Simulation summary

## ordered PbGeS1.5Se1.5 (C2/m, No. 12)
HSEsol results
calculated bandgap: 0.0 eV